Simulation summary

r2SCAN50 run on GaBP₂ (R3m), +1% (0001) biaxial strain finished: calculated E_gap = 3.4 eV
DFT-r2SCAN run on RbIrF6 (R-3m) finished: softest optical mode frequency at q = 0 (negative if unstable) = -174.2 cm^-1
MACE-MPA-0 (machine-learned potential) run on CrB-type tantalum monoboride, +1.6% (001) biaxial strain finished: softest optical mode frequency at q = 0 (negative if unstable) = 152.6 cm^-1
DFT-HSE06 run on AuInPd₂ (P4/mmm) finished: average volume per atom = 17 Å3/atom
rigid-ion Morse (force field) run on Mg₃NiO₄ (Pm3̄m), -3% uniaxial deformation along [110] finished: average volume per atom = 9 Å3/atom
LDA+U run on Ba₂CuO₂F (R3̄m) (remark: doubtful: differences from other cells or methods may come from unequal k-meshes, smearings or other settings) finished: calculated minimum direct band gap = 2.792 eV
DFT-PBEsol run on TiAgZnIn (P4mm) finished: Debye characteristic temperature from elastic data = 299.4 K
DFT-r2SCAN run on ZnO2 (Pa-3), -3% biaxial strain in the (001) plane finished: static dielectric constant ε0 = 10
DFT-HSE06 run on Hg₄S₂SeTe (C2/m) (remark: doubtful: it includes the strain energy of another functional's geometry) finished: formation energy from the elements = 0.0 eV/atom
PET-OMAD-S (machine-learned potential) run on TiIrRhPt (Pmmm), +3% uniaxial deformation along [100] (remark: without LO-TO splitting) finished: highest phonon wavenumber at q = 0 (without LO–TO splitting) = 212 cm^-1
DFT-HSE06 run on HfPt2 (Cmcm) finished: average volume per atom = 17 Å3/atom
TM run on Mg₂HfZr₃In₆ (I4mm), at 1.5 GPa finished: density of states within about 0.4 eV of the Fermi energy = 0.544 states/eV per atom